First-principles data

transition-state theory on r2SCAN+rVV10 run on amorphous SiO2 film surface with an areal OH density of 4.1/nm², reaction O-H* + Hf(NEtMe)4 → O-Hf(NEtMe)3* + HNEtMe (Hf(NEtMe)4 = tetrakis(ethylmethylamido)hafnium) at a full inhibitor layer of trimethoxy(propyl)silane (bound by Si(nPr)(OMe)3 + H* → SiC5H13O2* + CH4O; 2.8 per nm²), less one molecule per cell,, 1.45 nm² cell, gas at 10 Pa (remark: not checked against measurements; one patch of a glass that a learned potential made; the slab has a lower form; with estimated vibrations) finished: Ea for desorption of the gaseous product (Arrhenius, 250 °C) = 0.63 eV, log10 of the product desorption prefactor in s⁻¹ (250 °C) = 18.1, log10(k_des/s⁻¹) of the gaseous product at 250 °C = 12.0